Simulation summary

compound, space group, case, theory, remark, isotropic ⁴⁷Ti hyperfine coupling a [MHz], axial ⁴⁷Ti hyperfine coupling b (A∥ = a + 2b) [MHz], net spin on the atom (in its Voronoi cell) [electrons]
rutile TiO2, P42/mnm, "vacancy of Ti, charge 0, spin 1, about C1 symmetry, nucleus: Ti with 6 O at 1.80 to 2.06 Å, 4.04 Å from the atom with the most spin", HSE06, the state is in doubt, -0.34, -0.10, 0.000